According to LAK + Landauer transport, C interstitial at the asymmetric Σ27 (1 -4 1)/(-11 -4 5) grain boundary in fcc Cu (35.4° misorientation) (number 35 of 65 candidate sites, most stable first, ranked by a machine-learned force field, solute areal density 1.23 nm⁻²) (remark: the same calculation in r2SCAN missed its lab check on pure metals' clean boundaries) has an increase in resistance-area product over the clean boundary of 0.155 fΩ m², a RA product of 0.326 fΩ m², a mean electron reflectance of 26.9 % and an areal Landauer conductance of 0.8251 ×10¹⁵ S/m². At the LAK + Landauer transport level, the bcc Mo Σ13(431)[-111] symmetric tilt GB with Si solute (substituted for Mo, areal solute concentration 3.95 atoms/nm²) (remark: the same calculation in r2SCAN missed its lab check on pure metals' clean boundaries; may not be converged) shows an increase in resistance-area product over the clean boundary of 0.293 fΩ m², a RA product of 1.16 fΩ m², a mean electron reflectance of 56.8 % and an areal Landauer conductance of 0.4915 ×10¹⁵ S/m².